[r²SCAN] diamond (C), point defect Br_{C}, defect charge of +1: Br displacement from the ideal lattice site = 0.28 angstrom
[r²SCAN] 3C-SiC, point defect Br_{C}, defect charge of +3: Br displacement from the ideal lattice site = 0.00 angstrom
[r²SCAN] wurtzite AlN in P6_3mc, no. 186, point defect Br_{N}, defect charge of +2: Br displacement from the ideal lattice site = 0.14 angstrom